Calculated properties

* AlN (aluminum nitride), substitutional magnesium on the aluminum site adjacent to substitutional magnesium on the aluminum site, charge -1, spin 1/2, about Cs symmetry, nucleus: N with 3 Al at 1.85 to 1.87 Å and 1 Mg at 2.06 Å, 3.12 Å from the atom with the most spin: hybrid DFT (HSE06) principal ¹⁴N hyperfine value (smallest in size) 0.76 MHz, principal ¹⁴N hyperfine value (middle in size) 0.78 MHz, principal ¹⁴N hyperfine value (largest in size) 13.5 MHz, core-polarization part of the isotropic ¹⁴N hyperfine coupling -4.12 MHz